Simulation summary

In₂Ga₂As₃Sb in P3m1, biaxially strained by +1% in the (0001) plane, cell otherwise fixed by GFN1-xTB (tight binding) (remark: without LO-TO splitting) => highest zone-center phonon 240 cm-1
BaSrPb₄Te₆ in C2/m, ε_[010] = -1.2%, uniaxial by PBEsol (remark: without LO-TO splitting) => highest zone-center phonon 146 cm-1